Crystal	Symmetry	Case	Theory	Remark	Result
cubic SiC	#216	P substituting for Si at an intrinsic stacking fault (ISF) on (111), charge +1, relative to its site in the bulk on the polar fault's lower-energy side	r²SCAN (VASP)	not checked against measurements; uncertain by about 0.01 eV from the potential step across the fault	site energy (0.3 Å from the fault's middle towards the cation face, in hexagonal stacking) 0.160 eV; site energy (2.2 Å from the fault's middle towards the anion face, in hexagonal stacking) 0.261 eV; site energy (2.8 Å from the fault's middle towards the cation face, in cubic stacking) 0.023 eV; site energy (4.7 Å from the fault's middle towards the anion face, in cubic stacking) 0.247 eV; site energy (12.3 Å from the fault's middle towards the anion face, in cubic stacking) 0.244 eV
rhombohedral zinc indium gallium oxide (ZnInGaO4)	#160	Zn vacancy, ordered model, charge -2, no free-carrier scattering, averaged over directions	r²SCAN + T-matrix and Boltzmann transport	this method missed its lab check on dopants that give free carriers; the defect's scattering is probably a little low; the real, disordered material conducts heat much less well; a lower structure may have been missed; this charge state may not be the stable one	lattice thermal conductivity at 300 K (1e17 defects/cm³) 24.8 W/(m K); lattice thermal conductivity at 300 K (1e18 defects/cm³) 24.6 W/(m K); lattice thermal conductivity at 300 K (1e19 defects/cm³) 23.7 W/(m K); lattice thermal conductivity at 300 K (1e20 defects/cm³) 18.5 W/(m K); lattice thermal conductivity at 300 K (1e21 defects/cm³) 9.51 W/(m K)
HCl adsorbed on bare amorphous HfO2	-	coverage 0.84 per nm², intact	r²SCAN+rVV10	one small patch, and a learned potential made the glass; at best metastable, as a reacted form is lower in r2SCAN+rVV10	shortest bond from adsorbate Cl to surface Hf 2.79 Å; largest change in Cl-H bond length on adsorption 0.014 Å
cubic Ge	#227	Ge-site As at the (111) ESF, charge +1	PBEsol on rescaled r²SCAN geometries (VASP)	not checked against measurements	segregation energy (on the site nearest the fault plane, negative if bound) -0.010 eV; segregation energy (on the lowest site near the fault, negative if bound) -0.033 eV
SiClN(CH3)2(a) → N(CH3)2(a) + SiCl(a) at the Si-terminated TaSi2(10-12) surface	-	-	rev-vdW-DF2	this method missed its lab check	activation barrier from the adsorbed reactant 0.42 eV
the gas-phase dissociative electron attachment e⁻ + WOCl → WCl + O⁻	-	-	B2GP-PLYP-D3(BJ)//ωB97X-D3(BJ)	not checked against measurements	thermochemical threshold energy at 0 K 6.40 eV
amorphous 10:1:1 indium-gallium-zinc oxide	-	O atom (bonded to 3 In; 3.56 Å from the defect) at an O vacancy holding one H (charge +1; as H on metal; the missing O was bonded to 2 In and 1 Ga; nearest metals Ga at 2.0 Å, In at 2.4 Å, In at 2.7 Å, In at 3.1 Å and In at 3.3 Å)	DFT (r2SCAN)	not checked against measurements; a learned potential made the glass; without the cell's charged background, about 0.2 eV higher per unit of positive charge; with the core hole its sign may differ	initial-state O 1s binding-energy shift (relative to its element's mean in the defect-free film) 0.25 eV; initial-state O 1s binding-energy shift (relative to the same atom without the defect) 0.16 eV
bond-breaking step CCHCHCHC(C)CHC* → CCHC(C)CHCHCC* + hydrogen adatom on ruthenium (0001) with a preadsorbed CN density of 2.0 nm⁻²	-	1.02 nm² cell	RPBE//rev-vdW-DF2	-	activation barrier from the adsorbed reactant 1.53 eV; reverse activation barrier from the separately adsorbed products 1.00 eV; energy of the transition state less that on the clean surface, both relative to the gas 0.41 eV
amorphous Al2O3 with 7.2 OH per nm²	-	Mo(C6H6)2 adsorbed on a full inhibitor layer of aniline (bound by aniline + OH* → C6H6N* + H2O; 4.5 per nm²), less one molecule per cell,, 1.11 nm² cell, gas at 10 Pa	transition-state theory on rev-vdW-DF2//r²SCAN+rVV10	not checked against measurements; a structure isn't fully relaxed; one patch of a glass that a learned potential made; the slab has a lower form; with estimated vibrations	log10 of the equilibrium fractional coverage by the intact molecule, ignoring reactions (250 °C) -7.8
amorphous SiO2 film with Ru(0001) top and bottom electrodes and 1.1 × 10¹⁴ cm⁻² of extra oxygen	-	O atom (bonded to 2 Si at 1.66 to 1.67 Å and 1 Ru at 2.44 Å; 2.5 Å into the amorphous SiO2 from the electrode's outer plane) in a stack	LAK ΔSCF on r²SCAN geometries	atoms' shifts narrowly missed their lab check; one small model of the interface; the shift's zero is unsure by a few tenths of an eV	core-level O 1s binding-energy shift (relative to the mean line 3 to 5.5 Å from the metal in the amorphous SiO2) -0.09 eV
HCl adsorbed on Co(0001) bearing a monolayer H overlayer in fcc hollows	-	coverage 1.19 per nm², intact	r²SCAN+rVV10	-	shortest nonbonded distance from adsorbate H to surface Co 3.01 Å; largest change in Cl-H bond length on adsorption 0.007 Å
reaction Al(Me-amd)(C2H5)2* → Al(Me-amd)(C2H5)* + C2H5* on Al-terminated RuAl(100)	-	Me-amd: N,N'-dimethylacetamidinate	RPBE//rev-vdW-DF2	-	activation barrier from the adsorbed reactant 0.74 eV; energy of the transition state relative to the gas-phase reactant 0.80 eV
MgO	Fm-3m	Na on Mg's site	r²SCAN with HSE06 band edges	a further charge may be stable; this method missed its lab check	highest stable charge 0.00 e; lowest stable charge -1 e
HfI3 + I⁻ channel of DEA to gaseous HfI4	-	-	ωB97M-V//ωB97X-D3(BJ)	not checked against measurements	thermochemical threshold energy at 0 K 0.65 eV
interstitial O in amorphous In-Ga-Zn oxide (In:Ga:Zn = 2:3:1)	-	at a site where it rests at charge 0 as a peroxide ion, with O bonded to Ga at 1.93 Å, Ga at 1.96 Å, and O bonded to Ga at 2.00 Å, Ga at 2.07 Å, Fermi level at the conduction band minimum, against ½O2	DD-PBE0	a learned potential made the glass; not checked against measurements, and a related check on crystals missed; one site in one model	formation energy (charge 0) 1.02 eV
isolated Ar⁰–Te⁰ atom pair	-	lowest electronic state found, classical scattering by the repulsive part of the potential, by centre-of-mass energy	scalar-relativistic LDA	not checked against measurements	momentum-transfer cross section (at 100 eV) 4.72 Å²; momentum-transfer cross section (at 300 eV) 2.80 Å²; momentum-transfer cross section (at 1000 eV) 1.41 Å²; momentum-transfer cross section (at 3000 eV) 0.685 Å²
cleavage of the Si–O bond by aqueous HF2⁻ in the Si(OH)F2-OSiH3 cluster model of SiO2	-	6 further explicit waters, etchant at 1 mol/L, associative path	B3LYP-D4/C-PCM	this method missed its lab check	Gibbs energy rise at 25 °C (between the two points that set ωB97M-V's barrier) 30.8 kJ/mol
isolated B⁰–Ga⁰ atom pair	-	lowest electronic state found, relative to the separate atoms	scalar-relativistic MP2	not checked against measurements	interaction energy (0.1 Å apart) 10848.0 eV; interaction energy (0.125 Å apart) 7528.6 eV; interaction energy (0.15 Å apart) 5449.1 eV; interaction energy (0.2 Å apart) 3090.6 eV; interaction energy (0.25 Å apart) 1906.5 eV; interaction energy (0.3 Å apart) 1263.3 eV
a 5-atom Pt cluster on graphene	-	lowest form found, unreacted with the surface	rev-vdW-DF2	the same calculation in r2SCAN+rVV10 missed its lab check	binding energy per atom against isolated adatoms (positive if bound) 1.65 eV; energy to detach one atom as an isolated adatom 2.51 eV; energy per atom relative to the bulk metal 2.38 eV; energy to split into adsorbed clusters of 3 and 2 atoms 3.16 eV
amorphous 1:2:1 indium-gallium-zinc oxide	-	In atom (neighbours O at 2.04, 2.13, 2.25 and 2.40 Å; H at 1.78 Å; nearest metal Ga at 3.05 Å; 1.78 Å from the defect) at interstitial H (charge -1; as H on metal; nearest metals In at 1.8 Å, In at 2.6 Å, In at 3.2 Å, In at 3.4 Å and Ga at 3.4 Å)	r²SCAN ΔSCF	not checked against measurements; a learned potential made the glass; usually not the lowest form at this charge; without the cell's charged background, about 0.2 eV higher per unit of positive charge	core-level In 3d binding-energy shift (relative to its element's mean in the defect-free film) 0.21 eV
HfSiO4 on Si(001)	-	mean line of the regular Si atoms inside the Si in a stack	PBEsol on HSE06 geometries	one small model of the interface; the frozen core made Si's shifts 12% too large in test molecules	standard deviation over atoms of the initial-state Si 2p shift 0.08 eV
organosilicate glass (SiCOH) with 25% of its bridges as Si-CH2-Si (Si32C16O48H32 model)	-	one NO molecule, at one cell's bottleneck, centred 1.82 Å from the nearest atom of the undisturbed glass, closest contact O to H 2.21 Å	transition-state theory on r²SCAN+rVV10	not checked against measurements; the glass is a bond-switching model; the search can miss sites where the gas takes an electron or reacts; uncertain by an order of magnitude or more; a real film may be far more permeable	log10 of the permeability in mol/(m s Pa) (that cell's, dilute gas, 25 °C) -16.2; log10 of the permeability in mol/(m s Pa) (that cell's, dilute gas, 200 °C) -15.7; log10 of the permeability in mol/(m s Pa) (that cell's, dilute gas, 400 °C) -15.3
gas-phase dissociative electron attachment e⁻ + ZnMe(SMe) → Zn(SMe) + CH3⁻	-	-	r²SCAN-D4//ωB97X-D3(BJ)	not checked against measurements	thermochemical threshold energy at 0 K 3.02 eV
amorphous 3:1:1 indium-gallium-zinc oxide	-	O atom (bonded to 1 In and 3 Zn; 2.49 Å from the defect) at interstitial H (charge -1; as H on metal; nearest metals Zn at 1.7 Å, In at 1.9 Å, Zn at 2.3 Å, In at 2.7 Å and In at 3.3 Å)	HSE06 on r²SCAN geometries	such values missed their lab check; a learned potential made the glass; usually not the lowest form at this charge; includes a lasting rearrangement of the glass	quadrupole coupling C_Q of ¹⁷O -1.72 MHz
tetragonal (P42/nmc) ZrO2 doped with 6.25 at.% Ce (cation basis)	-	clamped to the polar phase's (001) plane at -2% biaxial strain, in its own lowest orientation, one quasi-random Zr30Ce2O64 cell	r²SCAN+rVV10	not checked against measurements	shortest edge of the pseudocubic cell 4.986 Å; middle edge of the pseudocubic cell 5.145 Å; longest edge of the pseudocubic cell 5.183 Å
substitutional N on the O site in amorphous In-Ga-O (In:Ga = 1:1)	-	charge 0, with N bonded to Ga at 1.96 Å, Ga at 1.97 Å, In at 2.24 Å	DFT (r2SCAN)	a learned potential made the glass	Bader charge of that N -1.13 e
ThCr2Si2-type LaPd2As2	-	r2SCAN structure	r²SCAN + Boltzmann transport with a constant relaxation time	this method missed its lab check on Hall coefficients for a constant mean free path	ordinary weak-field Hall coefficient at 295 K (negative if electron-like) (field along a) 1.84 ×10⁻¹⁰ m³/C; ordinary weak-field Hall coefficient at 295 K (negative if electron-like) (field along c) 0.582 ×10⁻¹⁰ m³/C; ordinary weak-field Hall coefficient at 295 K (negative if electron-like) (averaged over directions) 1.42 ×10⁻¹⁰ m³/C
a-InZnO (In:Zn = 5:1)	-	O atom (bonded to 4 In; to 3 In without the defect; 2.73 Å from the defect) at an O vacancy (charge 0; the missing O was bonded to 4 In; nearest metals In at 1.8 Å, In at 2.0 Å, In at 2.8 Å, In at 2.8 Å and In at 3.7 Å)	HSE06 on r²SCAN geometries	such values missed their lab check; a learned potential made the glass; the structure isn't a minimum in HSE06; it may ionize in a larger cell; includes a lasting rearrangement of the glass; the sign means little, as η is near 1	quadrupole coupling C_Q of ¹⁷O 4.36 MHz
hcp-Os(0001)/fcc-Ir(111) heterointerface	-	listed from the bottom up, strained by up to 0.4%, close-packed rows parallel	DFT-PBEsol	the same calculation in r2SCAN missed its lab check; an idealized interface	work of adhesion (between the lower Os and the upper Ir) 6.19 J/m²
OH-covered Cu2O(100) (5.6 bridging OH per nm²), a model for native Cu oxide	-	reaction Ru(tmm)(CO)3 → Ru(tmm)(CO)2* + CO (Ru(tmm)(CO)3 = tricarbonyl(trimethylenemethane)ruthenium) at a full inhibitor layer of acetylacetone (enol) (bound by Hacac + OH* → C5H7O2* + H2O; 2.8 per nm²), 1.43 nm² cell, gas at 10 Pa	transition-state theory on HSE06-D3(BJ)//r²SCAN+rVV10	not checked against measurements; a higher saddle may lie on the way; from a constrained structure, not a true saddle; the constraint may raise the top; with estimated vibrations	log10 of the net rate per site in s⁻¹, ignoring competing reactions (150 °C) -35.7; log10 of the net rate per site in s⁻¹, ignoring competing reactions (250 °C) -29.2; log10 of the net rate per site in s⁻¹, ignoring competing reactions (350 °C) -24.7
amorphous WO3 with 4.1 OH per nm² (a model of tungsten's native oxide)	-	reaction [C2H5O]* + MoO2Cl2 → Cl* + [C2H5O]MoO2Cl at a full inhibitor layer of ethanol (bound by EtOH + OH* → C2H5O* + H2O; 3.4 per nm²), 1.46 nm² cell	r²SCAN+rVV10	not checked against measurements; from a constrained structure, not a true saddle; one patch of a glass that a learned potential made; the products lie above the transition state	transition-state energy (relative to the separated reactants) 1.32 eV
the aqueous cleavage of the Si-O bond of Si(OSiH3)2F-OSiH3 (a cluster model of SiO2) by H3PO4	-	3 further explicit waters, etchant at 1 mol/L, associative path	ωB97M-V/SMD//B3LYP-D4	this method missed its lab check	electronic energy of the product complex relative to the separated reactants -32.5 kJ/mol